calcium cadmium neptunium oxide Ca2CdNpO6 [R3, no. 146]; DFT-r2SCAN; formation energy per atom -2.86 eV/atom
NaCa2TcO5 [Immm]; DFT-r2SCAN; formation energy per atom -2.37 eV/atom
yttrium iridium oxide Y3IrO [Cmcm, no. 63]; DFT-r2SCAN; formation energy per atom -1.68 eV/atom
potassium chromium selenide KCr5Se8 [C2/m, no. 12]; DFT-r2SCAN; formation energy per atom -0.95 eV/atom
Cs5PTe [P4/mmm, no. 123]; r²SCAN+rVV10; formation energy per atom -0.75 eV/atom
Sr2PdPt3Sb4 [P-4m2]; DFT-r2SCAN; formation energy per atom -0.86 eV/atom
rubidium nickel platinum oxide Rb2NiPt2O6 [C2/m, no. 12]; r²SCAN+U; formation energy per atom -1.19 eV/atom
W2Mn5AlB2 [P4/mbm]; DFT-r2SCAN; formation energy per atom -0.16 eV/atom
Y4Mo2Si3C3 [C2/c]; DFT-r2SCAN; formation energy per atom -0.56 eV/atom
intermetallic MgNi4Al3 [P4/mmm, no. 123]; DFT-r2SCAN; formation energy per atom -0.55 eV/atom
intermetallic BaPd2GaAl [P4/nmm, no. 129]; DFT-r2SCAN; formation energy per atom -0.70 eV/atom
Sc5Ni6Al [Immm]; DFT-r2SCAN; formation energy per atom -0.49 eV/atom
C4H4CdN4O6 [P21/c, no. 14]; r²SCAN+rVV10; formation energy per atom -0.29 eV/atom
sodium lanthanum indium chloride Na2LaInCl6 [R3, no. 146]; r²SCAN+rVV10; formation energy per atom -2.13 eV/atom
iron tantalum selenide Fe2Ta11Se8 [Pnnm, no. 58]; DFT-r2SCAN; formation energy per atom -0.59 eV/atom
Sr2Cu3Si [Pmm2]; DFT-r2SCAN; formation energy per atom -0.17 eV/atom